DFT results

| compound | space group | case | theory | remark | formation energy [eV] |
|---|---|---|---|---|---|
| TaWS2Se2 | P3m1 | point defect S_Se^× (next to 3 W), 24 atoms per supercell, pure elements as reference | rev-vdW-DF2 | - | -0.56 |
| HfSnS4 | P3m1 | point defect Hf_Sn^× (site 1 of 2), 48 atoms per supercell, pure elements as reference | r2SCAN+D3(BJ) | - | -3.29 |
| Fe2AlSi | Pm-3m | point defect V_Fe^×, 32 atoms per supercell, pure elements as reference | DFT-PBEsol | - | 1.60 |
| Zn4SSe2Te | Amm2 | point defect V_Zn^× (next to 2 S and 2 Se), 32 atoms per supercell, pure elements as reference | hybrid DFT (HSE06) | doubtful: it includes the strain energy of another functional's geometry | 3.77 |
| Cs2InF5 | P4/mmm | point defect V_F^× (5-fold site), 32 atoms per supercell, pure elements as reference | hybrid DFT (HSE06) | - | 5.11 |
| ScAg3Al2 | P63/mmc | point defect C_i^×, 36 atoms per supercell, pure elements as reference | hybrid DFT (HSE06) | doubtful: it includes the strain energy of another functional's geometry | 0.56 |
| ZnTiNb2O8 | P2 | point defect Ti_Nb^× (6-fold site), 24 atoms per supercell, pure elements as reference | hybrid DFT (HSE06) | doubtful: it includes the strain energy of another functional's geometry | 1.48 |
| InGa3AlN5 | R3m | neutral In-on-Ga antisite (site 3 of 3), 40-atom cell, from the pure elements | AM05 | doubtful: it includes the strain energy of another functional's geometry | 1.68 |
| SrRh6GeAs3 | P-6m2 | point defect As_Rh^× (12-fold site), 33 atoms per supercell, pure elements as reference | DFT-PBEsol | - | 2.12 |
| PtPdSi | P4/nmm | point defect V_Pd^×, 24 atoms per supercell, pure elements as reference | DFT (r2SCAN) | - | 1.59 |
| Hf5NiSb3 | P63/mcm | point defect N_i^×, 36 atoms per supercell, pure elements as reference | DFT (r2SCAN) | - | -1.52 |
| Ca2MgZn3 | R-3m | point defect Ca_i^×, 24 atoms per supercell, pure elements as reference | DFT (r2SCAN) | - | 1.78 |
| Mg6InGa5 | C2/m | point defect V_Ga^× (site 3 of 3), 24 atoms per supercell, pure elements as reference | DFT-PBEsol | - | 0.86 |
| InGa7PSb7 | Cm | point defect V_Sb^× (site 3 of 7), 32 atoms per supercell, pure elements as reference | vdW-DF2 | doubtful: it includes the strain energy of another functional's geometry | 0.92 |
| Fr4ZnP2 | R-3m | neutral Fr vacancy (6-fold site), 28-atom cell, from the pure elements | r2SCAN+D3(BJ) | doubtful: it includes the strain energy of another functional's geometry | 1.72 |
| barium stannate | R-3 | point defect V_O^×, 40 atoms per supercell, pure elements as reference | hybrid DFT (HSE06) | doubtful: it includes the strain energy of another functional's geometry | 4.05 |
| ScSi2TaO8 | I-4 | neutral O vacancy (site 2 of 2), 24-atom cell, from the pure elements | DFT-PBEsol | - | 5.44 |
| ScAgSn2Se4 | P2/m | point defect Sc_Sn^× (site 2 of 2), 32 atoms per supercell, pure elements as reference | r2SCAN+SOC | doubtful: it includes the strain energy of another functional's geometry | -3.05 |
| CaPdZn11 | P-1 | point defect V_Zn^× (site 4 of 7), 26 atoms per supercell, pure elements as reference | OFR2 | doubtful: it includes the strain energy of another functional's geometry | 0.79 |
| La2AlGe2 | P4/mbm | neutral Ge vacancy, 30-atom cell, from the pure elements | DFT (r2SCAN) | - | 1.68 |
| TaTe5 | Cmcm | point defect Ta_Te^× (2-fold site), 36-site supercell, μ_Ta at the Ta-rich limit | r2SCAN+D3(BJ) | doubtful | 1.29 |
| Cu3VSe2Te2 | Cmm2 | point defect Vac_Cu^× (site 1 of 2), 32 atoms per supercell, pure elements as reference | DFT-PBEsol | - | 0.89 |
| Au3Ag7Zn | P3 | point defect Au_i^×, 33 atoms per supercell, pure elements as reference | DFT (LDA) | doubtful: it includes the strain energy of another functional's geometry | -1.39 |
| Cr2RhN | P-6m2 | point defect V_Cr^×, 36 atoms per supercell, pure elements as reference | DFT (r2SCAN) | - | 2.08 |